## P₂Se in P2₁/m, +0.75% biaxial strain in the (001) plane
HSE06+D3(BJ) results
calculated band gap: 0.51 eV

## ordered Hg₀.₅Cd₀.₅Se in Cm
DFT-r2SCAN results
density: 6.697 g/cm³
mean distance to the nearest neighbour: 2.660 Å
lattice constant a: 14.45 Å
lattice constant b: 4.360 Å
lattice constant c: 7.531 Å
β of the conventional cell: 100.1 °

## HfSn₃S₄Se₄ in P3m1
rev-vdW-DF2 results
calculated band gap: 0.40 eV

## Ag₂ZnSiS₄ in I4̄, +0.8% uniaxial strain along [110]
PET-OMat-S (machine-learned potential) results
remark: without LO-TO splitting
highest zone-center phonon frequency: 471 cm⁻¹

## CaPdO₃ in R3̄
DFT-PBEsol results
bulk modulus: 142 GPa

## Ge₃Ga₃Sb₃Se₂S in P31m
r²SCAN+D3(BJ) results
mean electron effective mass: 0.20 electron masses

## Ta₂W₅ in R3̄m
DFT (LDA) results
volume: 15.9 Å³ per atom

## Zr2NbMo5 in C2/m
MACE-MPA-0 (machine-learned potential) results
shear modulus (Hill average): 65.75 GPa
Young's modulus (Hill average): 178.1 GPa
Poisson's ratio (Hill average): 0.355
longitudinal speed of sound in a polycrystal: 5.693 km/s
transverse speed of sound in a polycrystal: 2.701 km/s
elastic Debye temperature: 349.2 K